crystal  space group  system  functional  remark  result
GaAlP2  R3m  (11-20) slab, slab thickness = 3.9 Å  HSE06@PBE  -  conduction band minimum below the vacuum level 3.50 eV
B31 NiSi  -  (100) slab, slab thickness = 13.0 Å  r²SCAN  -  DOS near E_F (about ±0.2 eV) 0.406 states/eV per atom
HfSTe  P3m1  sheet, 5 layers  PBE+D3(BJ)  -  average nearest-neighbour interatomic distance 2.651 angstrom; vertical distance between the top and bottom atoms 28.21 angstrom; mean interlayer distance 6.245 angstrom
W4SeTe7  P3m1  Sb substituting for W (site 2 of 4), 1 in 12  r²SCAN  -  calculated electronic gap between occupied and empty levels 0.000 eV
Hg4ZnS5  R3m  (11-20) slab, slab thickness = 8.3 Å  r²SCAN  -  surface energy σ 0.23 J m-2
Zn4S3Se  P3m1  neutral vacant zinc site (VZn) (site 4 of 4), 32-atom supercell, referenced to the pure elements  GGA-PBEsol  -  defect formation enthalpy ΔH_f 3.17 eV
Hf2Ta3C5  Immm  (010) slab, slab thickness = 6.8 Å  GGA-PBEsol  -  workfunction 3.52 eV
Ge3Si5  P1  phosphorus replacing silicon (PSi) (site 5 of 5), 1 of 20 replaced  PET-OMAD-S (machine-learned potential)  -  substitution energy 0.05 eV
SrAuSi3  I4mm  neutral antisite silicon on the gold sublattice (SiAu), 25-atom supercell, referenced to the pure elements  GGA-PBEsol  doubtful: it includes the strain energy of another functional's geometry  defect formation enthalpy ΔH_f 1.49 eV
ZnWO4  P2/c  (010) surface, 17.5 Å film  GGA-PBE  -  conduction band minimum below the vacuum level 4.24 eV
In3GaAs2Sb2  Fmm2  -  GGA-PBE  -  ΔH_f -0.17 eV/atom
P  -  substitutional silicon impurity (SiP) in a sheet, 1 of 32 replaced  GGA-PBEsol  -  IP 5.61 eV